Simulation summary

[PBEsol on r2SCAN geometries] Ta (Im-3m), Ag migration by the interstitial mechanism (remark: the same calculation in r2SCAN missed its lab check): energy of the highest saddle above the substitutional guest = 4.89 eV
[PBEsol on r2SCAN geometries] Ti (P6₃/mmc, No. 194), Siᵢ diffusion (remark: the same calculation in r2SCAN missed its lab check): energy of the highest saddle above the substitutional guest = 2.56 eV
[r2SCAN] Zr (P6₃/mmc, No. 194), Cuᵢ diffusion (remark: this method missed its lab check; a lower path may be missing): energy of the highest saddle above the substitutional guest = 1.22 eV